Calculated properties

Formula, Symmetry, System, Theory, Surface energy [J/m²]
(104)-oriented AlIn₃Sc₄ surface, P4/mmm, "outermost layer AlIn3Sc4, subsurface AlIn3Sc4", r2SCAN, 1.15
(110)-oriented MoTaC surface, P4/nmm, "outermost layer MoTaC, subsurface MoTaC", r2SCAN, 2.24
(010)-oriented Ti₂O₉P₂ surface, P1̄, "outermost layer a half layer of O, subsurface P", r2SCAN, 0.54
(110)-oriented β-zinc pyrophosphate surface, C2/m, "outermost layer 2 O, subsurface Zn", r2SCAN, 0.45
CaB3O5(OH), Pna21, "(010) surface, ending in OH over O", r2SCAN, 0.82
(100)-oriented calcium tantalum oxynitride surface, Pmc2₁, "outermost layer a half layer of CaO, subsurface O", r2SCAN, 1.64
(110)-oriented CrB-type GaSc surface, -, "outermost layer Ga, subsurface Sc", r2SCAN, 1.69
(110)-oriented CuB₂S₄O₁₆ surface, P1̄, "outermost layer O, subsurface O, SO (out of SO₂), O (out of SO₂), O, B, S and 2 O", r2SCAN, 0.37
(110)-oriented Ni₂FeBa₂N₂ surface, Cmce, "outermost layer BaNi, subsurface N", r2SCAN, 1.08
HgIn, R-3m, "(01-12) surface, ending in HgIn over HgIn", r2SCAN, 0.33
(111)-oriented iron(III) fluoride surface, Pm3̄m, "outermost layer a half layer of F, subsurface Fe", r2SCAN+U, 0.86
(110)-oriented PtNiCa surface, Imma, "outermost layer a half layer of NiPt, subsurface Ca", r2SCAN, 1.40
(211)-oriented Tl₃Ce₅ surface, I4/mcm, "outermost layer Ce, subsurface Ce", r2SCAN, 0.92
La4GeBiTe2, P2/m, "(001) surface, ending in half a plane of BiTe over 2 La", r2SCAN+rVV10, 1.23
(100)-oriented Pu2C3-type lanthanum sesquicarbide surface, -, "outermost layer a half layer of C, subsurface La₂C", r2SCAN, 0.95
(105)-oriented Pt₄Co surface, I4/mmm, "outermost layer Pt4Co, subsurface Pt4Co", r2SCAN, 1.71